DFT results

[transition-state theory on r2SCAN+rVV10] Si(110) with hydrogen termination, reaction Ga(CH3)3(g) + H* → Ga(CH3)2* + CH4(g) (exchange with a surface group; the two bonds swap partners) at a surface Si atom, cell area 1.25 nm² (remark: not checked against measurements): log10 of the rate constant (s⁻¹) for reaction from the adsorbed state at 800 °C = 6.1, log10 of the rate constant (s⁻¹) for reaction from the adsorbed state at 1000 °C = 7.0